DFT results

| formula | symmetry | theory | reflectance (450 nm) [%] | reflectance (550 nm) [%] | reflectance (633 nm) [%] | reflectance (650 nm) [%] |
|---|---|---|---|---|---|---|
| Ag1 Co4 Se8 | F-43m, no. 216 | r2SCAN | 44 | 43 | 42 | 41 |
| B1 Se3 Te4 Y8 | R-3m, no. 166 | r2SCAN+rVV10 | 24 | 24 | 35 | 38 |
| Ti2 Zr1 | Cmcm, no. 63 | r2SCAN | 58 | 59 | 59 | 59 |
| La2 Pd4 Sn3 | Cmce, no. 64 | r2SCAN | 45 | 50 | 53 | 55 |